Computed values

Calculations on the lutetium scandium sulfide LuSc3S4 (Pm-3m) with DFT (PBEsol) (remark: doubtful: it includes the strain energy of another functional's geometry) yield a formation energy referenced to the Fm-3m phases of ScS and LuS of 5.658 meV per atom.